Ag2ZnSnS4 (space group I-42m), V substituting for Sn, 1 in 4
functional: GGA-PBEsol
computed E_LUMO − E_HOMO: 0.000 eV

tetragonal Cs2PtH4 (space group P4_2/mnm, #136), platinum-site iron, 1 of 4 replaced
functional: GGA-PBEsol
computed E_LUMO − E_HOMO: 0.160 eV

Bi2O2BrI, nanosheet
functional: HSEsol
remark: doubtful
VBM depth below vacuum: 7.1 eV

Ti4Rh2Pt2Cu3AgAl4 (space group I-42m)
functional: HSE
E_form: -0.7 eV atom⁻¹

orthorhombic Ba2Cu3O5 (space group Cmmm, #65)
functional: GGA-PBEsol
min. optical phonon freq. at Γ (imag. as negative): 52.80 1/cm

tetragonal MgPt2Al (space group P4/mmm, #123)
functional: GGA-PBEsol
elastic tensor component C13: 129.4 GPa
elastic tensor component C33: 218.4 GPa
elastic tensor component C44: 81.41 GPa
VRH Poisson's ratio: 0.312
polycrystalline P-wave velocity: 4.496 km s⁻¹
transverse elastic wave velocity in the polycrystal: 2.351 km s⁻¹

tetragonal MgRh4In3 (space group I4/mmm, #139), neutral magnesium-on-indium antisite defect (site 1 of 2), 32-atom cell, chemical potentials of the pure elements
functional: r²SCAN
E_form: 0.1 eV

tetragonal Ca8Bi5S (space group I-4, #82)
functional: TM
mean density of states in a window of roughly ±0.4 eV centred on EF: 0.422 states/eV per atom